First-principles data

1. CdHgPb2Sn4Te8 (Fmmm): LDA (remark: doubtful: it includes the strain energy of another functional's geometry) alloy formation enthalpy from the Pmmm parent compounds PbSn2HgTe4 and PbSn2CdTe4 -0.355 meV per atom